Computed values

Compound; Symmetry; System; Method; Remark; Energy of substitution [eV]
Sn2GeS3Se3; P3m1; Sb substituting for Se (site 2 of 3), 1 in 12; r²SCAN+rVV10; doubtful: it includes the strain energy of another functional's geometry; 1.37